Simulation summary

According to r²SCAN, CaNiCN in P4/nmm, #129 has a density of electronic states g(E) within roughly 0.2 eV on either side of the Fermi level of 0.286 states/eV per atom.
At the HSE12 level, the (110) surface of V5Mo4Rh in P4/mmm (4.3 Å film) (remark: doubtful: it includes the strain energy of another functional's geometry) shows a surface energy γ of 2.96 J/m².
According to r²SCAN, Zr5Sb3S in P-31m, #162 has a density of electronic states g(E) within roughly 0.4 eV on either side of the Fermi level of 0.527 states/eV per atom.
According to r2SCAN+rVV10, a substitutional Sn impurity at the As site in AsNbO4 in P-1, #2 (1 out of 6) has a unit cell dimension a of 5.135 Å, a unit cell dimension b of 5.151 Å, a c-axis length of 6.544 Å, an average distance from the dopant site to its 3 nearest neighbors of 2.024 Å and a per-atom volume change ΔV/V0 of -3.018 %.